First-principles data

| Formula | System | Theory | Length of the shortest adsorbate-to-surface B-Ta bond [Å] |
|---|---|---|---|
| B2H6 on an otherwise clean Ta(110) surface | coverage 0.81 per nm², reacted: split into 2 × BH2 (on Ta) and 2 × H (on Ta), 4 B-H bonds opened | RPBE | 2.30 |